First-principles data

Crystal, System, Functional, Remark, Result
4H polytype of SiC (P6₃mc) with manganese substituted for 6.25% of its silicon atoms (3.0×10²¹ dopants per cm³), "periodic supercell, dopant charge state q = 0, k site next to 4 C, undoped r2SCAN cell parameters, site point group 3m, SOC not included", r2SCAN, "not checked against measurements; another form is close in energy, and other methods may prefer it", calculated mean energy of the minority-spin in-gap impurity band above the valence band maximum 2.65 eV; calculated lower edge of the minority-spin impurity band in the gap relative to the VBM 2.40 eV; calculated highest energy of the dopant-induced gap band in the minority spin channel with respect to the VBM 2.76 eV; occupancy of the minority-spin in-gap impurity band 0.0 %; Mn character of the minority-spin in-gap impurity band 79 %; fraction of the minority-spin in-gap impurity band localized on the nearest neighbors of Mn 4 %
HfS2 (P-3m1) with 2.08% of the Hf sites occupied by V (3.1×10²⁰ cm⁻³), "bulk layered material, ordered neutral dopants, lattice constants fixed at pristine r2SCAN+rVV10 values, SOC neglected", r2SCAN on r2SCAN+rVV10 geometries, not checked against measurements, calculated mean energy of the minority-spin in-gap impurity band above the valence band maximum 1.23 eV; calculated lower edge of the minority-spin impurity band in the gap relative to the VBM 1.17 eV; calculated highest energy of the dopant-induced gap band in the minority spin channel with respect to the VBM 1.29 eV; occupancy of the minority-spin in-gap impurity band 0.0 %; V character of the minority-spin in-gap impurity band 74 %; fraction of the minority-spin in-gap impurity band localized on the nearest neighbors of V 9 %
HfS2 (P-3m1) with P on 2.08% of the S sites (6.2×10²⁰ cm⁻³), "bulk layered material, ordered neutral dopants, lattice constants fixed at pristine r2SCAN+rVV10 values, SOC neglected", LAK on r2SCAN+rVV10 geometries, not checked against measurements; the valence band edge is ill-defined, calculated mean energy of the minority-spin in-gap impurity band above the valence band maximum 0.66 eV; calculated lower edge of the minority-spin impurity band in the gap relative to the VBM 0.60 eV; calculated highest energy of the dopant-induced gap band in the minority spin channel with respect to the VBM 0.70 eV; occupancy of the minority-spin in-gap impurity band 0.0 %; P character of the minority-spin in-gap impurity band 35 %; fraction of the minority-spin in-gap impurity band localized on the nearest neighbors of P 23 %